Simulation summary

hexagonal hafnium silicide HfSi (P63/mmc) by HSE06 (remark: doubtful: it includes the strain energy of another functional's geometry) → formation energy -0.19 eV per atom [experimental value: HfSi (Pnma): formation enthalpy = -0.737 eV/atom (298 K, listed as formation energy)]
HfZr2MoN4 (P2/m) by PET-OMat-S (machine-learned potential) → formation energy -1.42 eV per atom
rhombohedral Nb3Mo3AgAl intermetallic (R3) by MACE-MPA-0 (machine-learned potential) → formation energy 0.01 eV per atom
orthorhombic niobium silicide NbSi (Pnma) by WC (remark: doubtful: it includes the strain energy of another functional's geometry) → formation energy -0.61 eV per atom
trigonal barium tin telluride BaSn2Te3 (P-3m1) by MS-B86bl → formation energy -0.74 eV per atom
rhombohedral indium gallium aluminum phosphide In2Ga2Al3P7 (R3m) by r2SCAN+rVV10 (remark: doubtful: it includes the strain energy of another functional's geometry) → formation energy -0.53 eV per atom
AcAg2BSeS3 (P1) by AM05 (remark: doubtful: it includes the strain energy of another functional's geometry) → formation energy -0.79 eV per atom
hexagonal Ti4CuC2Sb (P-6m2) by vdW-DF-cx → formation energy -0.61 eV per atom
cubic Nb6WAl intermetallic (Pm-3) by r2SCAN+D3(BJ)+SOC → formation energy -0.13 eV per atom
tetragonal B4P2AsSb (P-4m2) by r2SCAN → formation energy -0.10 eV per atom
rhombohedral magnesium lutetium hafnium oxide MgLu2HfO6 (R-3) by HSE06 → formation energy -3.45 eV per atom
LaAg2 (I4/mmm) by HSE06 → formation energy -0.26 eV per atom
tetragonal Ag2CdGeTe4 (I-42m) by PBEsol → formation energy -0.11 eV per atom
CsAg2RhCl6 (R-3) by revTPSS (remark: doubtful: it includes the strain energy of another functional's geometry) → formation energy -0.81 eV per atom
tetragonal CaAl3Au4 intermetallic (P4/mmm) by PET-MAD-S 1.6 (machine-learned potential) → formation energy -0.42 eV per atom
Zr2Fe2Sn (Cmmm) by MACE-MPA-0 (machine-learned potential) → formation energy -0.30 eV per atom
orthorhombic Ta4AgPd5 intermetallic (Cmmm) by LDA (remark: doubtful: it includes the strain energy of another functional's geometry) → formation energy -0.20 eV per atom
tetragonal BaHgPH (P4/nmm) by PBEsol+D3(BJ) (remark: doubtful: it includes the strain energy of another functional's geometry) → formation energy -0.52 eV per atom
tetragonal AgPdAu6 intermetallic (I4/mmm) by PBEsol → formation energy -0.05 eV per atom
monoclinic BiSbSTe2 (P2/m) by SCAN+rVV10 → formation energy -0.20 eV per atom
Pd2Si (P-62m) by HSE06 → formation energy -0.87 eV per atom [experimental value: formation enthalpy = -240.2 kJ/mol]
La3Y3Bi3TeSe2 (Cm) by rVV10 (remark: doubtful: it includes the strain energy of another functional's geometry) → formation energy -1.31 eV per atom
Ca6TiS8 (Fm-3m) by PBEsol → formation energy -2.02 eV per atom
cubic RuRhCdSn intermetallic (F-43m) by rev-vdW-DF2 → formation energy -0.12 eV per atom
tetragonal Mg2ScZn intermetallic (P4mm) by HSE06 (remark: doubtful: it includes the strain energy of another functional's geometry) → formation energy -0.14 eV per atom
PbHg3Te4 (P-43m) by r2SCAN → formation energy -0.18 eV per atom
YbNi4Au (F-43m) by BEEF-vdW → formation energy -0.28 eV per atom
cubic Ta2NbIr intermetallic (Fm-3m) by mBEEF → formation energy -0.44 eV per atom
rhombohedral potassium iridium sulfide KIrS2 (R3m) by r2SCAN → formation energy -0.89 eV per atom
tetragonal Ca10MgCd intermetallic (I4/mmm) by OFR2 → formation energy -0.06 eV per atom
orthorhombic IrAl7 intermetallic (Pmmm) by PET-OMAD-S (machine-learned potential) → formation energy -0.22 eV per atom
trigonal HgZn2S2Te (P3m1) by r2SCAN+D3(BJ)+SOC → formation energy -0.58 eV per atom